Calculated properties

formula  symmetry  method  bulk modulus [GPa]
tetragonal Al2PI2Br  No. 122  r2SCAN  18